Task: estimate the SCAN+rVV10 result for platinum (+2% axial strain in the [111] direction).
Answer: (ρλ)_ab 3.372 10⁻¹⁶ Ω m², ρ$_{0λ}$ along c 3.838 10⁻¹⁶ Ω m², strain energy 1.972 meV atom⁻¹ and uniaxial stress (tension positive) 2.593 GPa

Task: estimate the DFT (r2SCAN) result for CsRbLa$_2$O$_4$ (cesium rubidium lanthanum oxide) in P-6m2 (+3% biaxial strain parallel to (0001)).
Answer: ε$_s$ 25

Q: What does mBJ give for Mg3BN3 in P4/mmm?
A: The electron band mass is 0.37 m0.

Task: estimate the optB86b-vdW result for FeNi2S4 in C2/m.
Answer: magnetization M 0.3 μB per atom

Q: What does hybrid DFT (HSE06) give for the Mg-Y-Sc-Pt compound MgYScPt$_2$ in I-4m2 (+1.5% biaxial strain parallel to (001))?
A: The DOS near E$_F$ (about ±0.2 eV) is 0.520 states/eV per atom, the strain energy is 3.641 meV atom⁻¹ and the mean in-plane stress σ$_∥$ (positive = tensile) is 1.914 GPa.

Task: estimate the DFT-PBEsol result for LiZnSbO4 in I-4 (remark: doubtful).
Answer: hole effective mass m$_h$* harmonically averaged over directions 4.450 m0

Q: What does optB88-vdW give for frankdicksonite (barium difluoride) (+1.6% (110) biaxial strain, out-of-plane dimension fixed)?
A: The strain energy is 3.396 meV atom⁻¹ and the mean in-plane stress σ$_∥$ (positive = tensile) is 2.029 GPa.

Q: What does PET-OMat-S (machine-learned potential) give for the Mg-Sc-Pd compound MgSc$_2$Pd$_3$ in P4/mmm (remark: without LO-TO splitting)?
A: The maximum zone-center phonon frequency (no LO-TO splitting) is 265 cm⁻¹.